Calculated properties

r²SCAN run on beta-HfNBr (R-3m) finished: K0 = 40 GPa
r²SCAN run on Ho3ScS6 (No. 206) finished: K0 = 72 GPa